DFT results

ordered LaGa0.5Al0.5O3 in P4/mbm by PBE+D3(BJ) (remark: doubtful: it includes the strain energy of another functional's geometry) → energy of formation -3.13 eV per atom
CoPt2Si6 in Immm by SCAN (remark: doubtful: it includes the strain energy of another functional's geometry) → energy of formation -0.55 eV per atom
Hf7CN6 in R-3m by vdW-DF (remark: doubtful: it includes the strain energy of another functional's geometry) → energy of formation -1.81 eV per atom
LuRu5 in P6/mmm by MACE-MPA-0 (machine-learned potential) → energy of formation 0.13 eV per atom